α-cristobalite SiO2(101) with 4.9 single silanols per nm², etch step (*O)3SiF + HF(g) → (*O)2SiF2 + *OH (HF breaking the Si-O back bond; biaxially strained by -2%), 1.57 nm² cell by HSE06-D3(BJ)//r2SCAN+rVV10 (remark: r2SCAN+rVV10 missed its lab check on barriers; a lower path may exist) -> activation barrier (from the adsorbed state) 1.73 eV, transition-state energy (relative to the separated reactants) 1.10 eV, reverse barrier 0.84 eV